DFT results

tetragonal O4PtS in P42/m; r2SCAN meta-GGA; average volume per atom 13.7 Å³ per atom
tetragonal HfP2Sc in P4/nmm; r2SCAN+rVV10; average volume per atom 18.1 Å³ per atom
orthorhombic Ca4H8N2 in Pmc21; r2SCAN meta-GGA; average volume per atom 12.3 Å³ per atom
monoclinic AlN4SbZn2 in Pc; r2SCAN+rVV10; average volume per atom 12.1 Å³ per atom
monoclinic C2Hf8O in C2/m; r2SCAN meta-GGA; average volume per atom 17.3 Å³ per atom
tetragonal AgAlCd2Te4 in I-42m; r2SCAN+rVV10; average volume per atom 32.4 Å³ per atom
monoclinic F16GeMoO2Si2Te3 in C2; r2SCAN+D4; average volume per atom 14.8 Å³ per atom
orthorhombic Ge2Nb in Cmcm; r2SCAN meta-GGA; average volume per atom 16.8 Å³ per atom
tetragonal Co4Pt in I4/m; r2SCAN meta-GGA; average volume per atom 11.9 Å³ per atom
Sc3AuZn2N in Fd-3m; r2SCAN meta-GGA; average volume per atom 15.8 Å³ per atom
monoclinic BiRu3Sb5 in P21; r2SCAN+rVV10; average volume per atom 21.7 Å³ per atom
Bi4MgS7 in C2/m; r2SCAN+rVV10; average volume per atom 24.4 Å³ per atom
hexagonal NiRh2 in P63/mmc; r2SCAN meta-GGA; average volume per atom 13.0 Å³ per atom
YZr2VO8 in P2/c; r2SCAN meta-GGA; average volume per atom 11.7 Å³ per atom
monoclinic In3S2Se3Ti in Pm; r2SCAN+rVV10; average volume per atom 23.7 Å³ per atom
AlDyO3 perovskite; r2SCAN+rVV10; average volume per atom 10.1 Å³ per atom
orthorhombic GaIr2 in Pmma; r2SCAN meta-GGA; average volume per atom 14.1 Å³ per atom
triclinic AsCaGe16Mg15N31 in P1; r2SCAN meta-GGA; average volume per atom 12.1 Å³ per atom
Y3Co13B2 in P6/mmm; r2SCAN meta-GGA; average volume per atom 12.8 Å³ per atom
Mn7Al17O32 in P-43m; r2SCAN meta-GGA; average volume per atom 9.8 Å³ per atom
CaMg4Se5 in I4/m; r2SCAN meta-GGA; average volume per atom 21.7 Å³ per atom
orthorhombic CrFe3Li4O8 in C222; r2SCAN+U; average volume per atom 8.8 Å³ per atom
monoclinic AlCoLa in C2/m; r2SCAN meta-GGA; average volume per atom 20.1 Å³ per atom
monoclinic Cd3SSe2 in Cc; r2SCAN+rVV10; average volume per atom 27.2 Å³ per atom